Calculated properties

1. tetragonal ZnCuTi₂ [No. 139]: DFT (r2SCAN) ΔHf -0.12 eV per atom